[HSE06 on r2SCAN+rVV10 geometries] 16-formula-unit cell of α-PbO2-phase TiO2 containing 1 In and 1 Ta in place of Ti atoms, most favorable arrangement found, no external stress (remark: the same calculation in r2SCAN+rVV10 missed its lab check; the rutile cell can't hold a distortion that may lower it; these methods wrongly put other TiO2 phases below rutile; the α-PbO2-type cell's phonons weren't tested): total energy with respect to the rutile phase = -18.1 meV per formula unit
[PBEsol] anatase TiO2 with 2 In for Ti and 1 Mo for Ti in 16 formula units, lowest arrangement found, stress-free (remark: the same calculation in r2SCAN+rVV10 missed its lab check; the rutile cell can't hold a distortion that may lower it; these methods wrongly put other TiO2 phases below rutile): total energy with respect to the rutile phase = -30.2 meV per formula unit